[PET-OMAD-S (machine-learned potential)] CdZnS2 in P3m1: volume = 22 Å³ per atom